Formula	Space group	Case	Functional	Mean outward shift of the defect site's first shell of neighbours [Å]	Largest shift of a host atom [Å]
Zr3NbAl2C2	P3m1	neutral antisite Zr on the Nb sublattice (Zr_Nb), 32 atoms per supercell	r2SCAN	0.040	0.135
GaAl5P3As3	Pmm2	neutral vacancy on the P sublattice (V_P) (site 2 of 3), 24 atoms per supercell	PBEsol	-0.116	0.738
Y8Sn5Bi	I-4	neutral antisite Bi on the Y sublattice (Bi_Y) (site 1 of 2), 28 atoms per supercell	r2SCAN	0.022	0.416
Al7P4As2Sb	R3m	neutral vacancy on the P sublattice (V_P) (site 3 of 4), 56 atoms per supercell	r2SCAN	-0.212	0.443
NaSr2RuO6	P2_1/c	neutral antisite Ru on the Na sublattice (Ru_Na), 40 atoms per supercell	r2SCAN	-0.279	0.319
Ti2TaNbC2	P3m1	neutral vacancy on the Nb sublattice (V_Nb) (site 1 of 2), 48 atoms per supercell	r2SCAN	0.071	0.106
HgZn3S3Te	Cm	neutral vacancy on the S sublattice (V_S) (site 3 of 3), 32 atoms per supercell	r2SCAN	-0.135	1.252
Sc2Pt9Zn	P4/mmm	neutral Pt vacancy (site 2 of 4), 24-atom cell	r2SCAN	-0.024	0.073